Calculated properties

amorphous SiO2 surface with 4.1 OH groups per nm², band of the Si-O stretch of O bonded to Hf and Si (mixed with the antisymmetric Hf-O stretch of O bonded to Hf and Si; the lower in wavenumber of 2 such; one mode per cell) at the reacting site before the step (O)2HfCl2* + H2O → (O)2HfCl(OH)* + HCl (earlier: HfCl4 binds at O-H and loses Cl as HCl, then the grafted group loses Cl as HCl to another O-H), in-plane cell area of 1.5 nm²
functional: r²SCAN+rVV10
remark: such values missed their lab check in r2SCAN+rVV10; one small patch, and a learned potential made the glass
ω_harm: 1012 1/cm
harmonic band position after H → D exchange: 1015 1/cm